First-principles data

With HSE06, we obtain for an O vacancy near the interface of SiO2 on the polar faces of 4H-SiC (2.5 Å into the amorphous SiO2 from interface 2, the C face, (000-1), of 4H-SiC against SiO2, at a site bonded to 2 Si) (remark: one site in one model; a metastable level; this method missed its lab check; includes rebonding) a vertical charge transition level (charge +2 to +1) above the valence-band maximum of 4H-SiC of 3.09 eV, a Franck-Condon shift in the final state of the +2 → +1 charge transition of 2.15 eV and a mass-weighted structural difference between the equilibrium geometries in charge states +2 and +1 of 9.8 amu^½ Å.